Computed values

SrBr2 in P4/n / r2SCAN, averaged at 300 K, over all directions / average hole effective mass 3.73 m_0